Task: estimate the r2SCAN+rVV10 result for SrCuCrTe3 (No. 11).
Answer: max. atomic-sphere spin moment m_s 3.19 μB